| Crystal | Space group | Theory | Remark | ΔH_mix relative to Rb4HFBr2 (P2/m) and Cs4HFBr2 (P2/m) [meV/atom] |
|---|---|---|---|---|
| Cs3RbHFBr2 | Pm | hybrid DFT (HSE06) | doubtful: it includes the strain energy of another functional's geometry | 5.542 |